DFT results

We ran DFT (r2SCAN) on VCo2Ni [P4/mmm] and found that its unscreened Drude plasma energy is 3.83 eV, its smallest principal value of unscreened ħω_p is 3.72 eV, its lowest plasmon frequency is 11.88 eV, its −ε′/ε″ (633 nm) is 0.10, its fraction of incident sunlight absorbed by an opaque specimen is 33 % and its visible light transmittance of a 10 nm film is 8 %.
When ordered IrGa0.25Al0.75 [P4/mmm] is calculated with DFT (r2SCAN), the unscreened Drude plasma energy is 4.33 eV, the smallest principal value of unscreened ħω_p is 4.19 eV, the lowest plasmon frequency is 21.75 eV, the fraction of incident sunlight absorbed by an opaque specimen is 49 %, the visible light transmittance of a 10 nm film is 32 % and the width of the photon-energy range with hyperbolic dispersion is 0.00 eV.
We ran DFT (r2SCAN) on KAu5 [P6/mmm] and found that its unscreened Drude plasma energy is 5.58 eV, its smallest principal value of unscreened ħω_p is 4.90 eV, its fraction of incident sunlight absorbed by an opaque specimen is 41 %, its visible light transmittance of a 10 nm film is 33 %, its width of the photon-energy range with hyperbolic dispersion is 0.39 eV and its average imaginary part of the interband relative permittivity (800–2500 nm) is 10.
When Ca3Ir2Si4 [C2/m] is calculated with DFT (r2SCAN), the unscreened Drude plasma energy is 3.14 eV, the smallest principal value of unscreened ħω_p is 2.20 eV, the lowest plasmon frequency is 16.21 eV, the fraction of incident sunlight absorbed by an opaque specimen is 52 %, the visible light transmittance of a 10 nm film is 34 % and the width of the photon-energy range with hyperbolic dispersion is 0.00 eV.
We ran DFT (r2SCAN) on BaPt4In6 [P-6m2] and found that its unscreened Drude plasma energy is 4.78 eV, its smallest principal value of unscreened ħω_p is 3.50 eV, its lowest plasmon frequency is 11.97 eV, its −ε′/ε″ (633 nm) is 0.65, its fraction of incident sunlight absorbed by an opaque specimen is 33 % and its visible light transmittance of a 10 nm film is 30 %.
We ran DFT (r2SCAN) on Ni4B3 [C2/c] and found that its unscreened Drude plasma energy is 3.06 eV, its smallest principal value of unscreened ħω_p is 2.76 eV, its fraction of incident sunlight absorbed by an opaque specimen is 44 %, its visible light transmittance of a 10 nm film is 23 % and its average imaginary part of the interband relative permittivity (800–2500 nm) is 36.
We ran DFT (r2SCAN) on Rb2K6Au2O [P-31m] and found that its unscreened Drude plasma energy is 1.99 eV, its smallest principal value of unscreened ħω_p is 1.24 eV, its lowest plasmon frequency is 2.03 eV, its width of the transparent region above the plasmon frequency is 0.16 eV, its −ε′/ε″ (633 nm) is 0.95 and its fraction of incident sunlight absorbed by an opaque specimen is 57 %.
We ran DFT (r2SCAN) on ScPd2Ga [Fm-3m] and found that its unscreened Drude plasma energy is 5.94 eV, its lowest plasmon frequency is 12.97 eV, its −ε′/ε″ (633 nm) is 0.81, its fraction of incident sunlight absorbed by an opaque specimen is 40 %, its visible light transmittance of a 10 nm film is 55 % and its average imaginary part of the interband relative permittivity (800–2500 nm) is 22.
When SrIrPdGa2 [P4/nmm] is calculated with DFT (r2SCAN), the unscreened Drude plasma energy is 4.38 eV, the smallest principal value of unscreened ħω_p is 3.51 eV, the lowest plasmon frequency is 12.61 eV, the −ε′/ε″ (633 nm) is 0.43, the fraction of incident sunlight absorbed by an opaque specimen is 36 % and the visible light transmittance of a 10 nm film is 30 %.
We ran DFT (r2SCAN) on La2Pt4AgP3 [P-4m2] and found that its unscreened Drude plasma energy is 3.50 eV, its smallest principal value of unscreened ħω_p is 2.51 eV, its lowest plasmon frequency is 13.66 eV, its fraction of incident sunlight absorbed by an opaque specimen is 51 %, its visible light transmittance of a 10 nm film is 29 % and its width of the photon-energy range with hyperbolic dispersion is 0.00 eV.
We ran DFT (r2SCAN) on La2RhGa4Sn2 [I4/mmm] and found that its unscreened Drude plasma energy is 4.01 eV, its smallest principal value of unscreened ħω_p is 3.79 eV, its lowest plasmon frequency is 13.70 eV, its fraction of incident sunlight absorbed by an opaque specimen is 41 %, its visible light transmittance of a 10 nm film is 20 % and its width of the photon-energy range with hyperbolic dispersion is 0.00 eV.
When Zn2Ga4Al3 [P3m1] is calculated with DFT (r2SCAN), the unscreened Drude plasma energy is 10.15 eV, the smallest principal value of unscreened ħω_p is 10.06 eV, the lowest plasmon frequency is 14.11 eV, the −ε′/ε″ (633 nm) is 4.7, the fraction of incident sunlight absorbed by an opaque specimen is 5 % and the visible light transmittance of a 10 nm film is 9 %.
We ran DFT (r2SCAN) on LaPtGa6 [P4/mmm] and found that its unscreened Drude plasma energy is 4.76 eV, its smallest principal value of unscreened ħω_p is 3.72 eV, its lowest plasmon frequency is 14.11 eV, its fraction of incident sunlight absorbed by an opaque specimen is 38 %, its visible light transmittance of a 10 nm film is 19 % and its width of the photon-energy range with hyperbolic dispersion is 0.00 eV.
When Cu2Au4Zn5 [P2/m] is calculated with DFT (r2SCAN), the unscreened Drude plasma energy is 6.86 eV, the smallest principal value of unscreened ħω_p is 6.17 eV, the lowest plasmon frequency is 11.04 eV, the −ε′/ε″ (633 nm) is 0.52, the fraction of incident sunlight absorbed by an opaque specimen is 26 % and the visible light transmittance of a 10 nm film is 24 %.
When LaMg4In15 [P4/mmm] is calculated with DFT (r2SCAN), the unscreened Drude plasma energy is 6.00 eV, the smallest principal value of unscreened ħω_p is 4.91 eV, the lowest plasmon frequency is 11.48 eV, the −ε′/ε″ (633 nm) is 2.0, the fraction of incident sunlight absorbed by an opaque specimen is 14 % and the visible light transmittance of a 10 nm film is 16 %.
When LaPdPtSi [P4/nmm] is calculated with DFT (r2SCAN), the unscreened Drude plasma energy is 4.46 eV, the smallest principal value of unscreened ħω_p is 4.26 eV, the lowest plasmon frequency is 12.38 eV, the fraction of incident sunlight absorbed by an opaque specimen is 48 %, the visible light transmittance of a 10 nm film is 31 % and the width of the photon-energy range with hyperbolic dispersion is 0.00 eV.
We ran DFT (r2SCAN) on Mg2Ag8Au [C2/m] and found that its unscreened Drude plasma energy is 7.44 eV, its smallest principal value of unscreened ħω_p is 7.32 eV, its lowest plasmon frequency is 7.26 eV, its −ε′/ε″ (633 nm) is 5.1, its fraction of incident sunlight absorbed by an opaque specimen is 13 % and its visible light transmittance of a 10 nm film is 52 %.
We ran DFT (r2SCAN) on Mg14AlSi [Amm2] and found that its unscreened Drude plasma energy is 5.14 eV, its smallest principal value of unscreened ħω_p is 4.80 eV, its lowest plasmon frequency is 11.74 eV, its −ε′/ε″ (633 nm) is 2.1, its fraction of incident sunlight absorbed by an opaque specimen is 13 % and its visible light transmittance of a 10 nm film is 19 %.
We ran DFT (r2SCAN) on Hf5BN4 [I4/m] and found that its unscreened Drude plasma energy is 6.19 eV, its smallest principal value of unscreened ħω_p is 5.74 eV, its −ε′/ε″ (633 nm) is 1.3, its fraction of incident sunlight absorbed by an opaque specimen is 35 %, its visible light transmittance of a 10 nm film is 64 % and its average imaginary part of the interband relative permittivity (800–2500 nm) is 22.
We ran DFT (r2SCAN) on LaRh2Ge2 [I4/mmm] and found that its unscreened Drude plasma energy is 4.02 eV, its smallest principal value of unscreened ħω_p is 3.21 eV, its lowest plasmon frequency is 14.01 eV, its fraction of incident sunlight absorbed by an opaque specimen is 47 %, its visible light transmittance of a 10 nm film is 31 % and its width of the photon-energy range with hyperbolic dispersion is 0.00 eV.
When Mg3Pt12In [P4/mmm] is calculated with DFT (r2SCAN), the unscreened Drude plasma energy is 5.08 eV, the smallest principal value of unscreened ħω_p is 4.36 eV, the lowest plasmon frequency is 19.74 eV, the −ε′/ε″ (633 nm) is 0.08, the fraction of incident sunlight absorbed by an opaque specimen is 32 % and the visible light transmittance of a 10 nm film is 14 %.
When CdIn5Ga4 [P4/mmm] is calculated with DFT (r2SCAN), the unscreened Drude plasma energy is 9.57 eV, the smallest principal value of unscreened ħω_p is 9.08 eV, the −ε′/ε″ (633 nm) is 2.6, the fraction of incident sunlight absorbed by an opaque specimen is 9 %, the visible light transmittance of a 10 nm film is 12 % and the average imaginary part of the interband relative permittivity (800–2500 nm) is 59.
When Zr3Ni6Ga2 [Im-3m] is calculated with DFT (r2SCAN), the unscreened Drude plasma energy is 2.46 eV, the lowest plasmon frequency is 15.79 eV, the −ε′/ε″ (633 nm) is 0.34, the fraction of incident sunlight absorbed by an opaque specimen is 38 %, the visible light transmittance of a 10 nm film is 19 % and the average imaginary part of the interband relative permittivity (800–2500 nm) is 46.
When PtAgAuZn [P4mm] is calculated with DFT (r2SCAN), the unscreened Drude plasma energy is 7.36 eV, the −ε′/ε″ (633 nm) is 1.1, the fraction of incident sunlight absorbed by an opaque specimen is 27 %, the visible light transmittance of a 10 nm film is 33 %, the width of the photon-energy range with hyperbolic dispersion is 0.00 eV and the average imaginary part of the interband relative permittivity (800–2500 nm) is 28.
We ran DFT (r2SCAN) on Sc3Pd2CuIn3 [P-62m] and found that its unscreened Drude plasma energy is 3.43 eV, its smallest principal value of unscreened ħω_p is 2.31 eV, its lowest plasmon frequency is 12.02 eV, its −ε′/ε″ (633 nm) is 0.14, its fraction of incident sunlight absorbed by an opaque specimen is 42 % and its visible light transmittance of a 10 nm film is 25 %.
When TaPd4Pt [C2/m] is calculated with DFT (r2SCAN), the unscreened Drude plasma energy is 4.51 eV, the smallest principal value of unscreened ħω_p is 4.20 eV, the lowest plasmon frequency is 22.77 eV, the fraction of incident sunlight absorbed by an opaque specimen is 37 %, the visible light transmittance of a 10 nm film is 15 % and the width of the photon-energy range with hyperbolic dispersion is 0.00 eV.
We ran r2SCAN+rVV10 on In3SnSe4 [I4/mmm] and found that its unscreened Drude plasma energy is 4.83 eV, its smallest principal value of unscreened ħω_p is 4.61 eV, its lowest plasmon frequency is 7.25 eV, its fraction of incident sunlight absorbed by an opaque specimen is 48 %, its visible light transmittance of a 10 nm film is 45 % and its width of the photon-energy range with hyperbolic dispersion is 0.00 eV.
We ran DFT (r2SCAN) on Ca3Pt2Ga9 [Immm] and found that its unscreened Drude plasma energy is 3.84 eV, its smallest principal value of unscreened ħω_p is 2.49 eV, its lowest plasmon frequency is 14.10 eV, its −ε′/ε″ (633 nm) is 0.20, its fraction of incident sunlight absorbed by an opaque specimen is 38 % and its visible light transmittance of a 10 nm film is 21 %.
We ran DFT (r2SCAN) on Y2Pt3AuGa4 [P-4m2] and found that its unscreened Drude plasma energy is 4.92 eV, its smallest principal value of unscreened ħω_p is 2.91 eV, its lowest plasmon frequency is 14.61 eV, its −ε′/ε″ (633 nm) is 0.64, its fraction of incident sunlight absorbed by an opaque specimen is 35 % and its visible light transmittance of a 10 nm film is 38 %.
We ran DFT (r2SCAN) on La2PdAg3 [Pmm2] and found that its unscreened Drude plasma energy is 4.12 eV, its smallest principal value of unscreened ħω_p is 3.53 eV, its lowest plasmon frequency is 10.26 eV, its −ε′/ε″ (633 nm) is 0.47, its fraction of incident sunlight absorbed by an opaque specimen is 39 % and its visible light transmittance of a 10 nm film is 40 %.
When CaTi4Ir5 [P4/mmm] is calculated with DFT (r2SCAN), the unscreened Drude plasma energy is 3.76 eV, the smallest principal value of unscreened ħω_p is 3.48 eV, the lowest plasmon frequency is 12.18 eV, the fraction of incident sunlight absorbed by an opaque specimen is 44 %, the visible light transmittance of a 10 nm film is 17 % and the width of the photon-energy range with hyperbolic dispersion is 0.00 eV.
When Zr4N3 [I4/mmm] is calculated with DFT (r2SCAN), the unscreened Drude plasma energy is 4.28 eV, the smallest principal value of unscreened ħω_p is 4.19 eV, the lowest plasmon frequency is 15.07 eV, the −ε′/ε″ (633 nm) is 0.36, the fraction of incident sunlight absorbed by an opaque specimen is 40 % and the visible light transmittance of a 10 nm film is 32 %.